Simulation summary

With ωB97X-D3(BJ), we obtain for the transition state of the gas-phase protolysis Rh(CH2CHCHCH2)Cp + HBr → Rh(CH2CHCHCH2)Br + CpH (singlet path) a length of the Rh-C bond being cleaved of 2.20 angstrom, a Mayer bond order of the breaking Rh–C bond of 1.86, a length of the H-Br bond being cleaved of 2.14 angstrom, a Mayer bond order of the breaking H–Br bond of 0.28, a Rh-Br distance (forming bond) of 3.63 angstrom and a Mayer bond order of the forming Rh-Br bond of 0.11.